Simulation summary

amorphous InGaZnO_x (In/Ga/Zn molar ratio 2/3/1), O atom (bonded to 3 In and 1 Ga; 3.15 Å from the defect) at an O vacancy holding one H (charge +1; as H on metal; the missing O was bonded to 2 In and 2 Ga; nearest metals In at 2.1 Å, Ga at 2.2 Å, Ga at 2.4 Å, In at 2.5 Å and Zn at 2.9 Å) by DFT-r2SCAN (remark: not checked against measurements; a learned potential made the glass; without the cell's charged background, about 0.2 eV higher per unit of positive charge; with the core hole its sign may differ) -> initial-state O 1s binding-energy shift (relative to its element's mean in the defect-free film) 0.24 eV, initial-state O 1s binding-energy shift (relative to the same atom without the defect) -0.04 eV
the gas-phase dissociation YCp2(SiH3)⁻ → YCp(SiH3) + Cp⁻ by ωB97M-V//ωB97X-D3(BJ) (remark: not checked against measurements) -> dissociation energy at 0 K 3.55 eV
AlH(CH3)2I* → AlH(CH3)2* + I* on Al/Cu-terminated θ-CuAl2(101) by harmonic transition-state theory on optB88-vdW//rev-vdW-DF2 (remark: the same calculation in rev-vdW-DF2 missed its lab check on barriers; a bond is so stretched that an adsorbate may be little more than its pieces; the barrier may be far too high, as the path may not begin at the reactant's lowest pose) -> log10 of the forward rate constant in s⁻¹ (200 °C) 9.1, log10 of the forward rate constant in s⁻¹ (300 °C) 9.7, log10 of the forward rate constant in s⁻¹ (400 °C) 10.2
diffusion of the pair of substitutional Al and a vacancy on Ta sites along the (11-22) twin boundary in WC-type TaN by DFT-r2SCAN (remark: not checked against measurements; not relaxed in its magnetic state) -> migration barrier in the easiest direction minus the bulk's -0.76 eV, migration barrier in the easiest direction minus the bulk's, plus the segregation energy -3.67 eV
heavily doped AlAs (F-43m) with 1.56% substitution of As by Te ([Te] = 3.4×10²⁰ cm⁻³), periodic array of neutral dopants, at the undoped r2SCAN lattice, no spin-orbit coupling by HSE06 on r2SCAN geometries (remark: not checked against measurements) -> shift of the valence band edge on doping (aligned at the host's cores) -0.022 eV, spectral weight kept by the valence band edge 99 %, share of the valence band edge on Te 1.0 %, shift of the conduction band edge on doping (aligned at the host's cores) -0.046 eV, spectral weight kept by the conduction band edge 99 %, share of the conduction band edge on Te 1.6 %
the reactant complex of the gas-phase protolysis Sc(CH3O)Br2 + CH3OH → Sc(CH3O)2Br + HBr, singlet by PBE0-D3(BJ)//ωB97X-D3(BJ) (remark: not checked against measurements) -> enthalpy at 298 K relative to the separated reactants -120.9 kJ/mol
amorphous HfO2 surface with 6.7 OH groups per square nanometer, reaction O-AlMeCl* + H2O → O-AlCl(OH)* + CH4 (co-reactant's ligand exchange; following O-H* + AlMe2Cl → O-AlMeCl* + CH4; the grafted Al is bonded to one O and one OH of the surface), 1.19 nm² cell by HSE06-D3(BJ)//r2SCAN+rVV10 (remark: not checked against measurements; one patch of a glass that a learned potential made) -> adsorption energy before reaction (negative if bound) -0.75 eV, reaction energy (from the separated reactants to the separated products) -1.65 eV, reaction energy (from the separated reactants to the adsorbed products, before desorption) -2.00 eV, desorption energy of the gaseous product 0.35 eV
Ti-substituted 2H-MoS2 (P63/mmc, 12.5% of the Mo sublattice, 2.3×10²¹ dopants/cm³), bulk layered crystal, periodic array of neutral dopants, at the undoped r2SCAN+rVV10 lattice, no spin-orbit coupling by LAK on r2SCAN+rVV10 geometries (remark: not checked against measurements) -> Fermi level below the valence band edge (undoped host with as many holes in jellium) 0.898 eV
α-Ge, C-S pair (C_Ge–S_Ge), at the measured lattice, charge +1, spin 1/2, about C3v symmetry, nucleus: Ge with 4 Ge at 2.45 Å, 7.49 Å from the atom with the most spin, mean of 3 alike by DD-PBE0 on HSE06 geometries (remark: the isotropic part lacks core polarization) -> isotropic ⁷³Ge hyperfine coupling a -1.22 MHz, axial ⁷³Ge hyperfine coupling b (A∥ = a + 2b) -0.44 MHz
α-cristobalite SiO2(101) surface with 4.9 single silanol groups per nm², C atom (in C7H9O2Si; bonded to 3 H and O) of the adsorbed product of the step O-SiPh(OMe)2* + H2O → O-SiPh(OH)(OMe)* + MeOH (earlier: SiPh(OMe)3 binds at O-H and loses OMe as MeOH), coverage 0.61 per nm² by HSE06 ΔSCF on r2SCAN+rVV10 geometries (remark: not checked against measurements; the product may have lower forms) -> core-level C 1s binding-energy shift (relative to C bonded to 3 H and O in gaseous SiPh(OMe)3) -0.13 eV
porous organosilicate glass (SiCOH) with a CH3:Si ratio of 2:3 (Si27C18O45H54 model), reaction Si-CH3 + CH3OH → Si-OCH3 + CH4 of one molecule with one Si-CH3 bond, at one 1.84 Å bond picked as typical, with the attacked Si bonded to 3 O and 1 C, and the leaving C to 3 H and 1 Si at angles of 111°, 111° and 111° to the bond by r2SCAN on r2SCAN+rVV10 geometries (remark: barely checked against measurements; the glass is a bond-switching model; probably about 0.2 eV too low, to judge by coupled cluster on molecules) -> transition-state energy (relative to the free gas and the empty glass) 1.88 eV, activation barrier (from the molecule's lowest state beside the bond) 2.12 eV
bare AlN(10-10) surface, C atom (in C4F3; bonded to 2 C, and to N of the surface) of reacted hexafluorobutadiene (split into 3 × F (on Al) and C4F3 (on Al and N)), coverage 1.08 per nm² by r2SCAN ΔSCF on r2SCAN+rVV10 geometries (remark: not checked against measurements; other products may be lower; less sure, as electrons probably drifted into a level that the hole pulls down) -> core-level C 1s binding-energy shift (relative to C bonded to 2 C and F in gaseous C4F6) -2.80 eV, final-state (screening) part of the C 1s shift (relative to C bonded to 2 C and F in gaseous C4F6) -2.26 eV
Si0.5Ge0.5(100) with an Si-OH and an Ge-H end to every dimer, on alternate sides of the row, etch step (*GeH)(*Si)2Si(OH) + HCl(g) → (*GeH)(*Si)SiCl(OH) + *SiH (HCl breaking the Si-Si back bond), at a site where one Si atom starts bonded to O at 1.66, Si at 2.35, Si at 2.37, Ge at 2.47 Å, 1.22 nm² cell by ωB97M-V//r2SCAN+rVV10 (remark: not checked against measurements; one random arrangement of the alloy) -> adsorption energy before reaction (negative if bound) -0.42 eV, reaction energy (from the separated reactants to the product) -0.75 eV
NbC (Fm-3m, No. 225), vacancy-mediated migration of Y, on Nb's site, paired with a vacancy of Nb by optB86b-vdW on r2SCAN geometries (remark: not checked against measurements; activation energies built on it missed their lab check) -> migration barrier (in all three dimensions) 5.00 eV, top of the highest hop in which the guest moves (above the lowest guest-vacancy pair) 4.34 eV
amorphous InGaZnO_x (In/Ga/Zn molar ratio 10/1/1), O atom (bonded to 2 In and 1 Ga at 1.84 to 2.17 Å), defect-free, quenched sample 7 by HSE06 on r2SCAN geometries (remark: such values missed their lab check; a learned potential made the glass) -> quadrupole coupling C_Q of ¹⁷O 5.69 MHz
amorphous InGaZnO_x (In/Ga/Zn molar ratio 3/2/1), O atom (bonded to 1 Ga and 3 Zn; 2.60 Å from the defect) at an O vacancy with one H 2.9 Å away (charge -1; as H on metal; the missing O was bonded to 1 In, 1 Ga and 2 Zn; the metals nearest to the vacant site are Ga at 1.7 Å, In at 1.9 Å, Zn at 2.2 Å, Zn at 2.3 Å and In at 3.6 Å) by LAK on r2SCAN geometries (remark: such values missed their lab check; a learned potential made the glass; it may ionize in a larger cell; metals trap two of the electrons, and in HSE06 such forms are almost never as stable as charge +1; the sign means little, as η is near 1) -> quadrupole coupling C_Q of ¹⁷O -2.36 MHz